crystal & space group & system & functional & remark & result \\
\hline
GaO & Immm & - & Hartree-Fock & doubtful: the k-points may have missed a band edge, or a crossing of bands & calculated E$_g$ 10.24 eV \\
CrRh$_2$Sn & I4/mmm & uniaxial strain ∥ [110]: -1% & r2SCAN meta-GGA & - & magnetization M 0.00 μ_B/atom \\